Simulation summary

| Crystal | Symmetry | System | Method | Result |
|---|---|---|---|---|
| MgAlInSnO₆ | No. 146 | - | RPA@r²SCAN | ΔHf -2.5 eV atom⁻¹ |
| BaSbH | P1 | -1.5% biaxial strain in the (010) plane | HSE06 | computed minimum direct energy gap 1.088 eV |